Computed values

r²SCAN+rVV10 predicts that Sr2PmPaS6 in P21/c has an E_form of -2.24 eV atom⁻¹.

r²SCAN+rVV10 predicts that triclinic Cs2Cu2Te3 in #2 has an E_form of -0.62 eV atom⁻¹.

r2SCAN meta-GGA predicts that monoclinic Ba2RhZn in #11 has an E_form of -0.30 eV atom⁻¹.

r2SCAN meta-GGA predicts that cubic Mn5AuS8 in #216 has an E_form of -0.80 eV atom⁻¹.